With r2SCAN meta-GGA, we obtain for GaIn2Cu3Te6 (space group Cm, no. 8) a mean density of states in a window of roughly ±0.4 eV centred on EF of 0.138 states/eV per atom, a Hill-averaged shear modulus GH of 20.23 GPa, a Young's modulus (Voigt–Reuss–Hill average) of 53.29 GPa, a Γ-point frequency of the computational cell's topmost phonon branch of 223.5 cm⁻¹, a mixing energy relative to CuGaTe2 and CuInTe2 in the R3m structure of 0.349 meV atom⁻¹ and an isotropic Poisson ratio (VRH) of 0.317.
With PET-OMAD-S (machine-learned potential), we obtain for CuAg (space group R-3m, no. 166) a Hill-averaged shear modulus GH of 41.45 GPa, a Young's modulus (Voigt–Reuss–Hill average) of 112.6 GPa, an elastic stiffness coefficient c11 of 200.6 GPa, an elastic stiffness coefficient c12 of 104.0 GPa, an elastic stiffness coefficient c13 of 92.01 GPa and an elastic stiffness coefficient c33 of 209.6 GPa.